DFT (r2SCAN) gives an O atom (bonded to 2 In and 2 Zn; 3.83 Å from the defect) at interstitial H (charge -1; as a hydroxyl; nearest metals Zn at 2.7 Å, In at 2.8 Å, Ga at 2.8 Å, In at 3.0 Å and Zn at 3.1 Å) in a-InGaZnO4 (low density, 5.24 g/cc) (remark: not checked against measurements; a learned potential made the glass; metals trap two of the electrons, and in HSE06 such forms are almost never as stable as charge +1; includes a lasting rearrangement of the glass; without the cell's charged background, about 0.2 eV higher per unit of positive charge; with the core hole its sign may differ) an initial-state O 1s core-level shift (CLS) from the mean O binding energy in the defect-free film of 0.24 eV and an O 1s binding energy shift without final-state effects, relative to the same atom in the absence of the defect of -0.09 eV.